First-principles data

Crystal, System, Theory, Remark, Transition level above valence band of amorphous Al2O3 (+2/+1) [eV]
O vacancy in the vicinity of the a-SiO2/a-Al2O3 interface, 1.2 Å into the amorphous Al2O3 from interface 1, HISS, one site in one model; a metastable level in HSE06; includes a wider rearrangement of the stack; an unsure charge correction; a lower structure may be missing; the same calculation in HSE06 missed its lab check, 5.20